DFT (PBE) gives rutile HfO2 a ΔE (vs. P21/c phase) of 27.51 meV/atom.